Simulation summary

Mg2PdSn in #216 / DFT-r2SCAN / computed Eg 0.0 eV
Sc2Si2O7 (scandium disilicate) in #11 / DFT-r2SCAN / net magnetic moment μ 0.0 μ_B/atom
MgTi3N4 in #65 / r2SCAN+DMFT at 600 K with no U on the anions, paramagnetic, from the conductivity under 0.5 eV / effective plasma frequency ωp from the DMFT optical spectral weight below 0.5 eV 5.10 eV
Mg2Sn3O8 in #186 / DFT-HSE06 / computed minimum vertical gap between the valence and conduction bands 3.96 eV
ordered Mg0.4Hg0.2Zn0.4Se in #119 / r2SCANh, of the electrons alone, at long wavelengths / n_max − n_min 0.073 / optical index n 2.396
Li6ZnGe2 in #156 / DFT-r2SCAN / mean atomic volume 15 A^3/atom
Sr4PtO6 in R-3c, (11-20) surface / DFT-r2SCAN / valence band maximum below the vacuum level 3.3 eV
CuMgInTe3 in #8 / an independent-particle absorption spectrum (r2SCAN+rVV10, shifted to HSE06's gap) / computed absorption onset relative to the band gap 0.12 eV / birefringence at 589 nm 0.492 / n at 589 nm 3.24